Relaxed structures from a DFT study of these cases:
- bulk polar (Pca21) Hf0.5Zr0.5O2; ordered alloy, stress-free
- bulk bcc W; stress-free
- a shorted capacitor of polar (Pca21) Hf0.5Zr0.5O2 (001) between W(110) electrodes; 8 cation planes thick, ordered alloy, bcc W strained to fit the film, abrupt single-domain model

They can include metastable forms, forms that only their symmetry keeps from distorting, and reference structures, such as a clean host or a free molecule. Many lattices were held, and may come from another functional. Learned potentials proposed many of the starting structures, and made any amorphous part.

A periodic stack of film and electrode (21 Hf, 6 Mg, 90 O, 55 W and 21 Zr atoms), relaxed in r2SCAN+rVV10 with its third lattice vector free:
193
Lattice="5.2453 0 0 0.0046 15.1053 0 -2.4259 -5.5205 31.3847" pbc="T T T"
Zr 2.479 7.482 0.007
Hf 5.054 9.966 0.071
O 3.325 0.879 0.639
O 0.702 6.562 0.573
O 3.333 10.937 0.624
O 0.705 1.501 0.732
O 3.385 5.911 0.752
O 0.763 11.571 0.786
O 1.355 8.929 1.101
O 3.964 13.546 1.127
O 1.327 14.041 1.15
O 3.955 3.468 1.168
O 1.309 3.981 1.167
O 3.987 8.552 1.188
Zr 2.73 -0.106 2.462
Hf 0.117 2.552 2.48
Zr 2.744 4.868 2.514
Hf 0.114 7.551 2.455
Zr 2.717 9.958 2.473
Hf 0.121 12.65 2.484
O 1.882 6.611 3.11
O 4.498 10.929 3.138
O 4.509 0.854 3.164
O 1.886 1.596 3.16
O 4.519 5.879 3.188
O 1.872 11.655 3.182
O 3.823 3.51 3.731
O 1.172 3.929 3.728
O 3.796 8.565 3.697
O 1.145 8.953 3.671
O 3.807 13.604 3.699
O 1.171 14.015 3.711
Hf -0.227 -0.145 5.003
Zr 2.4 2.542 5.031
Hf -0.217 4.882 5.022
Zr 2.406 7.579 4.994
Hf -0.223 9.925 4.983
Zr 2.404 12.625 5.017
O 3.251 5.849 5.64
O 3.264 10.89 5.642
O 3.255 0.815 5.657
O 0.621 1.567 5.679
O 0.632 6.603 5.665
O 0.626 11.637 5.671
O 3.975 8.547 6.234
O 1.33 8.967 6.222
O 3.973 13.583 6.249
O 1.324 14.003 6.249
O 3.967 3.511 6.26
O 1.322 3.929 6.259
Zr 2.739 -0.139 7.543
Hf 0.116 2.559 7.538
Zr 2.741 4.902 7.543
Hf 0.124 7.6 7.518
Zr 2.746 9.936 7.526
Hf 0.123 12.63 7.528
O 4.516 0.841 8.198
O 1.891 1.599 8.166
O 4.526 5.879 8.179
O 1.893 6.639 8.161
O 4.521 10.913 8.188
O 1.895 11.669 8.162
O 3.821 -1.52 8.78
O 1.175 -1.1 8.781
O 3.821 3.52 8.779
O 1.177 3.936 8.78
O 3.827 8.554 8.768
O 1.181 8.975 8.765
Hf -0.213 9.92 10.049
Hf -0.224 -0.154 10.059
Zr 2.402 2.55 10.065
Hf -0.218 4.888 10.05
Zr 2.408 7.593 10.059
Zr 2.405 12.622 10.067
O 3.25 0.815 10.694
O 0.619 1.569 10.713
O 3.254 5.851 10.674
O 0.629 6.606 10.712
O 3.262 10.888 10.688
O 0.629 11.641 10.717
O 3.962 -1.523 11.314
O 1.317 -1.104 11.308
O 3.966 3.517 11.298
O 1.318 3.929 11.299
O 3.976 8.549 11.3
O 1.33 8.972 11.296
Zr 2.737 -0.131 12.593
Hf 0.111 2.557 12.575
Zr 2.74 4.905 12.574
Hf 0.139 7.598 12.577
Zr 2.761 9.947 12.585
Hf 0.128 12.634 12.586
O 1.865 1.591 13.227
O 1.896 6.636 13.214
O 1.886 11.665 13.237
O -0.752 0.855 13.273
O -0.745 5.9 13.264
O -0.725 10.928 13.269
O 3.831 3.506 13.828
O 1.185 3.959 13.83
O 3.872 8.551 13.837
O 1.225 8.993 13.832
O 3.837 -1.533 13.856
O 1.189 -1.077 13.852
Zr 2.299 2.61 15.149
Hf -0.306 4.834 15.139
Zr 2.396 7.646 15.144
Zr 2.326 -2.426 15.172
Hf -0.315 -0.205 15.163
Hf -0.23 9.875 15.153
O 0.961 1.208 15.938
O 3.585 1.183 15.935
O 1.027 6.243 15.873
O 3.665 11.267 15.925
O 3.663 6.237 15.977
O 1.036 11.27 15.965
O 3.596 3.746 16.337
O 0.982 -1.333 16.377
O 3.613 -1.288 16.41
O 0.964 3.709 16.371
O 1.111 8.743 16.366
O 3.746 8.774 16.378
Mg -0.327 -2.684 17.042
Mg 2.272 0.059 17.042
Mg -0.369 2.343 17.009
Mg 2.294 5.108 16.99
Mg -0.214 7.385 17.029
Mg 2.416 10.115 17.033
W 1.003 -2.406 19.796
W 3.405 -1.041 19.79
W 0.537 0.35 19.784
W 2.934 1.704 19.798
W -0.456 5.844 19.818
W 1.918 7.172 19.781
W -0.948 8.582 19.832
W 1.428 9.939 19.844
W -1.402 11.318 19.804
W 0.067 3.088 19.88
W 2.431 4.449 19.904
W 2.414 -3.09 21.935
W -0.44 -1.718 21.926
W 1.952 -0.345 21.93
W 2.884 9.256 21.948
W -0.91 1.028 21.954
W 1.472 2.386 21.977
W -1.39 3.767 21.993
W 0.989 5.159 21.985
W 3.365 6.523 21.969
W 0.5 7.885 21.962
W 0.031 10.64 21.953
W 0.988 -2.407 24.139
W 3.372 -1.027 24.143
W -1.4 -3.785 24.15
W 0.501 0.334 24.173
W 2.894 1.698 24.186
W 0.048 3.077 24.183
W 2.431 4.457 24.187
W -0.44 5.835 24.199
W 1.942 7.205 24.192
W -0.921 8.572 24.172
W 1.465 9.95 24.164
W 0.011 -4.485 26.349
W 2.424 -3.102 26.334
W -0.445 -1.737 26.34
W 1.923 -0.348 26.38
W -0.93 1.03 26.394
W 1.46 2.361 26.419
W -1.403 3.736 26.387
W 0.982 5.126 26.39
W -1.872 6.544 26.42
W 0.505 7.898 26.409
W 2.881 9.263 26.413
W 0.941 -2.515 28.429
W -1.823 -1.002 28.435
W -0.351 5.771 28.448
W 2.485 4.466 28.51
W 1.425 10.031 28.499
W -1.495 -3.792 28.607
W 0.519 0.242 28.624
W -0.01 2.937 28.612
W -0.933 8.683 28.603
W 2.804 1.554 28.654
W 1.942 7.099 28.661
O -1.109 4.402 29.865
O 1.739 3.141 29.968
O 0.882 8.63 29.963
O -1.792 -2.222 30.12
O 0.811 -1.346 30.142
O -1.891 7.811 30.209
Zr -0.071 -2.964 31.332
Hf 2.56 -0.669 31.313
Zr -0.048 7.088 31.317
Hf 2.589 9.468 31.355

A periodic stack of film and electrode (21 Hf, 6 Mg, 90 O, 55 W and 21 Zr atoms), relaxed in r2SCAN+rVV10 with its third lattice vector free:
193
Lattice="5.2453 0 0 0.0046 15.1053 0 -1.493 4.3588 31.6554" pbc="T T T"
Mg 2.27 7.89 0.041
Mg 4.937 9.862 0.055
Mg 2.971 12.763 0.141
Mg 0.39 14.845 0.062
Mg 0.235 4.869 0.168
Mg 2.665 2.572 0.396
O 0.859 6.646 0.693
O 1.381 1.181 1.007
O 4.01 11.348 1.006
O 4.191 3.585 1.127
O 3.879 8.506 1.108
O 1.307 9.33 1.077
O 1.429 13.494 1.097
O 4.066 14.145 1.084
O 1.56 3.894 1.218
Hf 0.156 7.637 2.317
Hf 0.251 2.548 2.439
Zr 2.798 9.986 2.408
Hf -0.085 12.662 2.377
Zr 2.541 14.957 2.388
Zr 2.745 4.868 2.585
O 4.386 0.974 3.052
O 4.5 5.948 3.059
O 1.682 11.597 3.072
O 1.876 6.582 3.189
O 1.811 1.508 3.411
O 4.319 11.124 3.474
O 3.699 13.662 3.614
O 1.052 14.01 3.601
O 1.174 3.933 3.737
O 3.791 8.634 3.691
O 1.148 8.955 3.678
O 3.815 3.554 3.751
Zr 2.412 12.521 4.875
Hf -0.224 15.026 4.899
Hf -0.212 4.933 4.99
Zr 2.398 7.622 4.96
Hf -0.229 9.915 4.992
Zr 2.412 2.56 5.069
O 3.267 5.883 5.635
O 3.31 0.879 5.701
O 0.641 6.605 5.712
O 0.682 11.583 5.718
O 0.632 1.543 5.77
O 3.277 10.937 5.796
O 1.395 13.962 6.141
O 4.038 13.631 6.159
O 4.001 3.572 6.271
O 1.325 3.953 6.261
O 3.975 8.555 6.254
O 1.343 8.959 6.258
Hf 0.121 12.628 7.446
Hf 0.108 2.567 7.536
Zr 2.738 4.935 7.52
Hf 0.123 7.617 7.52
Zr 2.737 9.946 7.548
Zr 2.734 14.958 7.456
O 1.882 1.588 8.191
O 4.509 5.917 8.225
O 1.88 6.637 8.216
O 1.858 11.649 8.225
O 4.483 15.992 8.244
O 4.507 10.954 8.257
O 3.792 13.608 8.729
O 1.148 14.006 8.721
O 3.799 3.561 8.786
O 1.162 3.943 8.784
O 3.814 8.571 8.799
O 1.162 8.969 8.81
Zr 2.406 2.551 10.027
Hf -0.22 4.911 10.04
Zr 2.4 12.618 10.013
Hf -0.227 14.963 9.998
Zr 2.403 7.603 10.068
Hf -0.226 9.939 10.054
O 0.626 1.561 10.727
O 3.254 5.873 10.721
O 3.252 10.903 10.736
O 0.631 11.637 10.746
O 3.266 15.944 10.727
O 0.631 6.609 10.765
O 3.974 3.537 11.312
O 1.336 3.927 11.301
O 3.975 8.562 11.339
O 3.98 13.597 11.282
O 1.333 14 11.277
O 1.329 8.971 11.354
Hf 0.118 2.56 12.532
Hf 0.12 12.626 12.539
Zr 2.743 14.967 12.536
Zr 2.736 4.919 12.565
Hf 0.133 7.608 12.591
Zr 2.755 9.953 12.594
O 4.543 5.863 13.228
O 1.915 6.662 13.237
O 4.549 10.898 13.241
O 1.908 11.701 13.201
O 4.511 15.966 13.248
O 1.881 16.695 13.214
O 1.173 3.927 13.824
O 3.811 13.59 13.822
O 1.159 14.018 13.827
O 3.818 3.516 13.856
O 3.844 8.547 13.879
O 1.199 8.994 13.923
Hf -0.237 4.868 15.05
Zr 2.391 2.5 15.056
Zr 2.399 7.617 15.127
Hf -0.24 9.945 15.112
Zr 2.357 12.668 15.068
Hf -0.261 14.966 15.061
O 3.21 10.905 15.622
O 3.272 5.858 15.668
O 0.614 6.628 15.683
O 0.611 11.673 15.67
O 3.198 15.874 15.686
O 0.589 16.664 15.768
O 3.903 3.557 16.449
O 1.303 3.846 16.353
O 3.897 8.642 16.433
O 3.936 13.559 16.389
O 1.23 14.07 16.41
O 1.259 8.918 16.58
Hf 0.09 2.57 17.548
Hf -0.027 7.472 17.53
Zr 2.651 4.916 17.579
Zr 2.706 10.115 17.557
Hf 0.133 12.655 17.577
Zr 2.787 14.799 17.652
O 2.082 12.045 17.929
O 0.723 5.64 18.042
O -0.545 10.782 17.967
O 3.301 6.79 18.076
O 4.062 16.263 18.127
O 1.432 16.316 18.516
W 0.684 5.33 20.035
W -0.397 10.764 20.009
W 2.084 12.258 20.011
W 3.164 6.769 20.083
W 3.601 3.986 20.215
W -0.831 13.593 20.195
W 1.493 14.948 20.182
W 4.022 16.356 20.17
W 1.276 17.732 20.167
W 0.221 8.13 20.348
W 2.544 9.468 20.335
W -0.265 3.308 22.347
W 2.113 4.686 22.333
W 0.653 12.879 22.319
W 3.024 14.265 22.344
W -0.748 6.036 22.38
W 1.628 7.375 22.391
W 4.008 8.803 22.406
W 1.142 10.212 22.384
W 3.52 11.545 22.357
W 0.184 15.657 22.354
W 2.573 17.019 22.357
W 3.523 3.978 24.545
W 1.618 14.948 24.544
W 0.661 5.353 24.571
W 3.056 6.728 24.57
W 0.192 8.116 24.586
W 2.565 9.473 24.584
W -0.289 10.863 24.577
W 2.102 12.225 24.573
W -0.757 13.597 24.553
W 4.008 16.331 24.55
W 1.155 17.71 24.55
W -0.307 18.376 26.745
W 2.094 4.684 26.754
W -0.766 6.052 26.776
W 1.633 7.423 26.803
W -1.242 8.792 26.789
W 1.13 10.165 26.817
W 3.528 11.505 26.787
W 0.683 12.901 26.787
W 3.06 14.283 26.768
W 0.185 15.645 26.772
W 2.57 16.996 26.752
W 3.507 19.056 28.838
W 0.574 5.247 28.9
W 2.159 12.313 28.929
W -0.801 13.537 28.883
W 1.182 17.76 28.856
W 2.991 6.803 28.957
W 0.066 8.054 28.972
W 2.64 9.553 29.016
W -0.253 10.773 28.998
W 1.669 14.943 28.989
W -1.198 16.276 28.966
O 1.263 6.713 30.155
O 0.541 16.338 30.196
O 1.516 10.877 30.267
